DFT results

MgAuZn₂ (I4/mmm), (100) surface plane, 8.1-Å-thick slab by PBEsol → surface energy 1.1 J/m²
Tl₂PdFBr₃ (Amm2), I replacing Br (I_Br) (site 1 of 2), 1/12 substitution by optPBE-vdW → theoretical widest gap near the Fermi level 0.885 eV, theoretical gap between filled and empty levels 0.633 eV
PdNiGe (P-62m), (10-10) surface plane, 5.4-Å-thick slab by PBEsol → surface energy 1.8 J/m²
IrIn (C2/m), (010) surface, 4.4 Å film by r²SCAN → work function 4.6 eV
Hf₂Co₂Zn, (010)-oriented film, film thickness ~10 Å, plane indexed on the ordered lattice, Cu replacing the outermost Co atoms by HSE06 → density of states within about 0.2 eV of the Fermi level 0.601 states/eV per atom
CdZn₇SeTe₇ (Pm), neutral Te vacancy (V_Te) (site 3 of 7), 32-atom supercell, elemental reference states by PET-OMAD-S (machine-learned potential) → formation energy 3.1 eV
GeBi₂Te₄ (R-3m), Mo replacing Ge (Mo_Ge), 1/4 substitution by r2SCAN+rVV10 → theoretical widest gap near the Fermi level 0.642 eV, theoretical gap between filled and empty levels 0.000 eV; vs experiment: undoped GeBi2Te4 (R-3m): band gap = 0.2 eV (0 K)
Y2C3N6 (P-1), Cr substituting for Y, 1 in 6 by DD-RSH-CAM → theoretical widest gap near the Fermi level 3.751 eV, theoretical gap between filled and empty levels 3.751 eV, net spin moment of the cell 3 μB, largest spin moment on one atom 3.002 μB